First-principles data

near-interface C_O plus H in an a-SiO₂/a-InGaZnO₄ stack, distance from interface 1 into the amorphous SiO₂: 1.2 Å by HSE06 hybrid DFT (remark: one site in one model; the passivant doesn't stay bonded at the defect; includes a wider rearrangement of the stack; an unsure charge correction; this method missed its lab check) → transition level above valence band of amorphous InGaZnO4 (+7/+5) 1.10 eV, transition level above valence band of amorphous InGaZnO4 (+5/0) 2.40 eV
copper on the gallium site near the interface of a-Al₂O₃ on a-InGaZnO₄, distance to interface 2 = 0.5 Å, in a-InGaZnO₄, O coordination number 5 by TASK (remark: one site in one model; one charge is only metastable; the glass itself may hold the carrier) → transition level above valence band of amorphous InGaZnO4 (-1/-2) 2.56 eV